Simulation summary

Crystal & Space group & Method & Remark & Result \\
\hline
SrPtWO6 & P312 & DFT-r2SCAN & doubtful & electron effective mass 2.53 m0 \\
Rh2CuSi2 & P4/mbm & DFT (LDA) & - & calculated band gap 0.00 eV \\
Li2TlAsS4 & I-42m & DFT-PBEsol & - & lowest zone-centre optic mode frequency (negative when imaginary) 49.63 cm-1; ε∞ (isotropic average) 6.858; orientationally averaged refractive index in the long-wavelength limit 2.619 \\
BaCO3 & C2/m, no. 12 & HISS+SOC & - & calculated band gap 6.89 eV \\